Q: What does PBEsol on HSE06 geometries give for Re replacing Al in α-Al2O3 (+1 charge state, S = 3/2, symmetry close to C3)?
A: The net spin on all the Al atoms is 0.08 electrons, the net spin on all the O atoms is 0.80 electrons and the net spin on all the Re atoms is 2.12 electrons.

Q: What does DD-PBE0 on HSE06 geometries give for Ru replacing Al in wurtzite AlN (#186) (charge q = -1, electron spin 1, symmetry ≈ C_3v) (remark: the ground state is unsure)?
A: The net spin on all the Al atoms is 0.15 electrons, the net spin on all the N atoms is 0.39 electrons and the net spin on all the Ru atoms is 1.47 electrons.